AlCo2Rh3S6Se2 in R-3m, double counting: following, bands: r2scan, kelvin: 600, wavelength: 633 by r2SCAN+DMFT at 600 K with no U on the anions, paramagnetic, at long wavelengths -> n(ω→0) from DMFT 3.69
PbCu2O4 in I41/a by r2SCAN+U -> shear modulus μ 59 GPa, Young's modulus 158 GPa
InSbSe3 in Pnma by r2SCAN+rVV10 -> formation energy -0.5 eV/atom
Ga2N2OZn in P3m1 by G0W0 with the Wannier-Mott model (from r2SCAN) (remark: with the binding by the Wannier-Mott model) -> computed G0W0+BSE optical gap 2.16 eV, energy of the lowest-lying direct excitonic state at the G₀W₀+BSE level 2.16 eV
GeO4Ti in I-4m2, (100) surface by r²SCAN -> surface energy per unit area 0.8 J/m²
molybdenum dioxide in P6_3/mmc by r2SCAN+rVV10 -> bulk modulus K 112 GPa
KVCl6 in C2/c by r²SCAN -> electronic contribution to the dielectric constant 5.88
Pd2SnSr in R-3m by PBEsol -> ρ 7.45 g/cm^3, energy above the lowest-energy combination of other phases 14 meV atom⁻¹, electronic density of states at the Fermi level N(E_F) 0.51 per eV per atom